Calculated properties

Task: estimate the r2SCAN-L result for B4P3N (No. 44).
Answer: hole effective mass mh* harmonically averaged over directions 0.375 m0

Task: estimate the DFT-PBEsol result for Hf2ZrNbN4 (P-6m2).
Answer: minimum optical phonon frequency ω_min at the Γ point (imaginary modes negative) 89.03 1/cm

Q: What does DFT-PBEsol give for MoNi5 (No. 65)?
A: The minimum optical phonon frequency ω_min at the Γ point (imaginary modes negative) is 172.4 1/cm.

Q: What does DFT-PBEsol give for the (110) surface of MgPtAgGa (No. 216) (6.7-Å-thick slab)?
A: The workfunction is 4.4 eV.

Task: estimate the DFT (LDA) result for Pt substituting for Pd (site 4 of 5) in MnPd14Cu (P4/mmm) (1 in 28).
Answer: density of states N(E) averaged over approximately EF ± 0.4 eV 1.414 states/eV per atom, spin polarization P close to the Fermi level 5.90 %, total magnetic moment per cell 10.63 μB and max. atomic spin moment ms 3.955 μB

Q: What does DFT-PBEsol give for the (100) surface of ScPd4Au3 (No. 139) (6.1-Å-thick slab)?
A: The density of states N(E) averaged over approximately EF ± 0.2 eV is 0.448 states/eV per atom.

Task: estimate the DFT-HSE06 result for the (010) surface of La5Ag4 (C2/m) (6.0 Å film).
Answer: workfunction 3.0 eV

Q: What does DFT-r2SCAN give for the (010) surface of Au5Sn2Sb2 (No. 12) (6.7-Å-thick slab)?
A: The computed VBM–CBM gap is 0.0 eV.

Task: estimate the DFT-r2SCAN result for lead on the mercury site (Pb(Hg)) in stannite-type Cu2HgGeS4 (1/4 substitution).
Answer: substitution energy E_sub 0.0 eV

Q: What does DFT-PBEsol give for the (100) surface of BaCa2Au2 (No. 139) (7.2-Å-thick slab)?
A: The computed VBM–CBM gap is 0.0 eV.

Q: What does r2SCAN+rVV10 give for cobalt on the nickel site (Co(Ni)) in LaIr3Ni2 (No. 191) (1/12 substitution)?
A: The density of states N(E) averaged over approximately EF ± 0.4 eV is 0.873 states/eV per atom, the spin polarization P close to the Fermi level is -4.99 %, the total magnetic moment per cell is 1.68 μB and the max. atomic spin moment ms is 1.771 μB.

Task: estimate the DFT-PBEsol result for the (010) surface of VMoO5 (Cm) (3.7 Å film).
Answer: net spin moment 0.1 μB per atom